Calculated properties

We ran r2SCAN+rVV10 on the reaction Al(HCOO)3* → Al(HCOO)3(g) at the added Al atom (originally bonded to 5 F) on alpha-AlF3 (01-12) slab with one surplus AlF3 formula unit on the surface (surface area of 1.92 nm² per cell) (remark: not checked against measurements; a state may be metastable) and found that its E_des of the etch product is 4.08 eV.
We ran ωB97M-V//ωB97X-D3(BJ) on H⁻ formation from gaseous Ge2H6 by electron-induced ion-pair dissociation, leaving GeH2(GeH3)⁺ (remark: not checked against measurements) and found that its thermochemical threshold at 0 K is 10.06 eV.
When the reaction Ir(MeCp)(cod)(g) + 75/2 N2O(g) → Ir(s) + 14 CO2(g) + 75/2 N2(g) + 19/2 H2O(g) (cod: 1,5-cyclooctadiene) is calculated with RPBE//rev-vdW-DF2 (remark: this method missed its lab check, putting depositions too far uphill), the reaction energy without zero-point or thermal corrections is -91.92 eV, the Gibbs reaction energy at 200 °C, all gases at 1 bar each is -110.00 eV, the Gibbs reaction energy at 300 °C, all gases at 1 bar each is -113.42 eV and the Gibbs reaction energy at 400 °C, all gases at 1 bar each is -116.90 eV.
When the gas-phase dissociative ionization e⁻ + GeMe3(vinyl) → GeMe2(vinyl) + CH3⁺ + 2 e⁻ is calculated with ωB97M-V//ωB97X-D3(BJ) (remark: not checked against measurements), the thermochemical threshold at 0 K is 13.12 eV.
When a silicon vacancy in zinc blende GeSi (atomically ordered alloy, net magnetization 3 μB/cell (q = -1), 2 μB/cell (q = -2)) is calculated with HISS (remark: the spin is unsure; this method missed its lab check), the ε(-1/-2) − E_v is 1.16 eV and the E_c − ε(-1/-2) is 0.19 eV.
When the reaction Zr(PMe3)2* + 4 F* → Zr vacancy + ZrF4(PMe3)2(g) at a top Zr atom (originally bonded to 6 F) on ZrF4 (β polymorph), (-111) surface (surface area of 1.80 nm² per cell) is calculated with HSE06-D3(BJ)//r2SCAN+rVV10 (remark: not checked against measurements; a state may be metastable), the E_des of the etch product is 2.71 eV.
We ran rev-vdW-DF2 on the sublimation 1/2 In2(OtBu)6(s) → InC12H27O3(g) (molecular crystal, space group P-1, 1 formula unit per primitive cell, an ordered model of a disordered crystal) (remark: this method missed its lab check on differences between like compounds; probably too high, as the crystal has no thermal expansion or disorder; a very soft mode may overstate the entropy and pressure) and found that its solid-to-vapor entropy change at 1 bar and 298 K is 242 J/(mol K).
When an O atom (bonded to 2 Ga and 1 Zn; 2.84 Å from the defect) at an O vacancy holding two H (charge +2; as one H on metal and a hydroxyl; the missing O was bonded to 1 In, 2 Ga and 1 Zn; nearest metals Zn at 1.8 Å, In at 2.0 Å, Ga at 2.4 Å, Ga at 2.8 Å and Ga at 3.2 Å) in amorphous multicomponent oxide with In, Ga and Zn cations in a mole ratio of 1:2:1 is calculated with r²SCAN (remark: such values missed their lab check; a learned potential made the glass; includes a lasting rearrangement of the glass), the C_Q(¹⁷O) is 5.74 MHz and the EFG asymmetry parameter η is 0.25.
We ran r2SCAN+rVV10 on a free-standing Hf0.5Zr0.5O2 slab (parent phase: polar orthorhombic Pca21, orientation: (111), cation layers: 5) (polar along c, Hf and Zr ordered in alternate layers, after adsorption of 2 H2O on each face of the 45 Å² cell) (remark: this method missed its lab check; includes the effect of the field from its faces' net charge) and found that its binding energy per adsorbed H2O relative to the pristine film (negative for favorable binding) is -1.525 eV.
We ran HSE on Ti on Si's site next to a vacancy of C in 4H-SiC (P63mc) (4H polytype, charge -1, spin 1/2, on the hexagonal site of C and the quasi-cubic site of Si, about Cs symmetry, nucleus: Ti with 3 C at 2.07 to 2.19 Å and 1 Si at 2.63 Å, part of the defect and with the most spin) (remark: not checked against measurements) and found that its C_Q(⁴⁷Ti) is -4.64 MHz and its EFG asymmetry parameter η is 0.46.
We ran harmonic transition-state theory on RPBE//rev-vdW-DF2 on the dissociation of adsorbed PH2 into adsorbed PH and H on Mo(110) and found that its base-10 logarithm of the forward reaction rate constant in s⁻¹ at 200 °C is 13.0, its base-10 logarithm of the forward reaction rate constant in s⁻¹ at 300 °C is 13.0, its base-10 logarithm of the forward reaction rate constant in s⁻¹ at 400 °C is 13.0 and its log10 of the reverse rate coefficient in s⁻¹ per surface site at 300 °C, for unit coverages of the reacting species is 4.1.
We ran PBE0-D3(BJ)//ωB97X-D3(BJ) on the gas-phase dissociative ionization e⁻ + InBr3(OMe2) → InBr3 + Me2O⁺ + 2 e⁻ (remark: not checked against measurements) and found that its thermochemical threshold at 0 K is 10.48 eV.
We ran r2SCAN+rVV10 on the reaction Mg* + 2 F* + Ga(NMe2)3(g) → Mg vacancy + MgF(NMe2)(g) + GaF(NMe2)2(g) at a top Mg atom (originally bonded to 5 F) on MgF2(110) slab (surface area of 1.58 nm² per cell) (remark: this method missed its lab check on which materials etch) and found that its overall energy of reaction per atom etched is 6.93 eV.
When Er on Ga's site in zinc-blende GaAs (F-43m) (neutral, 1e20 defects/cm³) is calculated with HSE06 (partly with r2SCAN force constants) + T-matrix and Boltzmann transport (remark: the same calculation in r2SCAN missed its lab check; from a small supercell, whose images affect the defect strongly), the drop in κ_lat at T = 300 K is 54 % and the Δ(1/κ) at 300 K is 25 m K/kW.
When the vacancy–arsenic complex (V_O–As_Si) in alpha-quartz silica (total magnetic moment 1 μB for q = 0 and 0 μB for q = -1) is calculated with HSE, the mass-weighted displacement ΔQ between charge states 0 and -1 is 4.39 amu^½ Å and the maximum ionic displacement between the 0 and -1 charge states is 0.41 Å.
When one Ne atom in amorphous SiO2 with one OH group to six Si (modelled as Si36O75H6) (at one cell's bottleneck, in a ring of 7 Si and 7 O atoms, centred 2.01 Å from the nearest atom of the undisturbed glass, closest contact Ne to H 2.16 Å) is calculated with PBE0-D3(BJ) on r2SCAN+rVV10 geometries (remark: not checked against measurements; the glass is a bond-switching model), the energy barrier for permeation from the gas phase to the highest saddle point on the most favourable path through the glass is 0.67 eV and the energy barrier for diffusion along the easiest path through the glass (highest point minus lowest-energy site) is 0.74 eV.